At the r²SCAN+rVV10 level, the reaction Ti-O + HCl → Ti-Cl + H-O of one molecule with one Ti-O bond in a-TiO2 (transition state at one 1.92 Å bond chosen for its low TS energy, attacked Ti coordinated by 5 O, leaving O by 3 Ti at 101° and 131° to that bond) (remark: a learned potential made the glass; the attacked bond doesn't fully break) shows a Bader charge of the attacked Ti of 2.26 e, a Bader charge of the leaving O of -1.26 e, a Bader charge of the molecule's Cl of -0.52 e and a Bader charge of the transferred H of 0.46 e.
According to r²SCAN+rVV10, the reaction Ti-O + NH3 → Ti-NH2 + H-O of one molecule with one Ti-O bond in a-SrTiO3 (products, typical 1.78 Å Ti–O bond, attacked Ti bonded to 4 O, the O that leaves bonded to 1 Ti and 3 Sr at 99°, 108° and 133° to the bond) (remark: a learned potential made the glass; other bonds change too; the attacked bond doesn't fully break) has a Bader charge of the attacked Ti of 2.17 e, a Bader charge of the leaving O of -1.37 e, a Bader charge of the molecule's N of -1.46 e and a Bader charge of the transferred H of 0.61 e.